Calculated properties

compound  system  method  remark  result
N on O's site in amorphous In-Ga-Zn oxide (In:Ga:Zn = 10:1:1)  at an O site originally bonded to Zn at 1.97 Å, In at 2.13 Å, Ga at 2.15 Å, In at 2.21 Å  HSE  a learned potential made the glass; not checked against measurements, and a related check on crystals missed; one site in one model  O vacancy filling energy relative to ½N2 (q = +2 empty, q = -1 filled, E_F at the CBM, negative if exothermic) 2.17 eV
substitutional N at the O site in a-InGaZnO with In:Ga:Zn = 1:1:2  O position, pre-defect bond distances (Å): 1.98 (Zn), 2.11 (In), 2.13 (Zn), 2.21 (In)  DD-PBE0  a learned potential made the glass; not checked against measurements, and a related check on crystals missed; one site in one model  O vacancy filling energy relative to ½N2 (q = 0 empty, q = -1 filled, E_F at the CBM, negative if exothermic) -0.26 eV; O vacancy filling energy relative to ½N2 (q = +2 empty, q = -1 filled, E_F at the CBM, negative if exothermic) -1.83 eV